product complex of the gas-phase reaction Hf(CH3O)3Cp + HOSiH2OSiH2OH → Hf(OSiH2OSiH2OH)(CH3O)3 + CpH, singlet; path: direct proton transfer from the second OH; second reactant: a molecular model of a pair of neighbouring silanols; surface modeled: silica by PBE0-D3(BJ)//ωB97X-D3(BJ) (remark: not checked against measurements) -> enthalpy relative to the separated reactants at 298 K -77.2 kJ/mol
alpha-quartz SiO2 [P3221], N on O's site next to N on O's site, charge +1, spin 1/2, about C1 symmetry, nucleus: Si with 3 O at 1.59 to 1.62 Å and 1 N at 1.85 Å, 2.79 Å from the atom with the most spin by r²SCAN on HSE06 geometries (remark: the isotropic part lacks core polarization) -> isotropic hyperfine interaction with the ²⁹Si nucleus 19.2 MHz, silicon-29 dipolar hyperfine coupling constant (A∥ − A_iso)/2 0.55 MHz